Crystal	Theory	Remark	Relative energy vs. the Ibam polymorph [meV atom⁻¹]
HP3-SiS2	PBE+D3	doubtful: it includes the strain energy of another functional's geometry	14.80